Computed values

compound & space group & case & theory & result & expt. \\
\hline
Sn2LiNaBr6 & R3 & Ga on the Sn site (site 1 of 2), 1/6 substitution & HSE06 hybrid DFT & theoretical widest band gap in the vicinity of the Fermi level 1.731 eV; theoretical highest occupied to lowest unoccupied eigenvalue gap 1.503 eV; net magnetic moment of the simulation cell (spin only) 1 μB; highest spin moment of any atom 0.341 μB & - \\
In8Te3Se4S & P3m1 & - & r2SCAN+D3(BJ)-ATM & theoretical widest band gap in the vicinity of the Fermi level 0.537 eV; theoretical highest occupied to lowest unoccupied eigenvalue gap 0.537 eV & - \\
ScIn2Al3N6 & Cm & neutral Al-on-In antisite (site 2 of 2), 36-atom cell & HSE06 hybrid DFT & theoretical widest band gap in the vicinity of the Fermi level 3.078 eV; theoretical highest occupied to lowest unoccupied eigenvalue gap 3.078 eV & - \\
tetragonal tungsten trioxide & P4/nmm & - & r2SCAN meta-GGA & theoretical widest band gap in the vicinity of the Fermi level 0.936 eV; theoretical highest occupied to lowest unoccupied eigenvalue gap 0.936 eV & WO3 (P21/c): band gap = 2.7 eV \\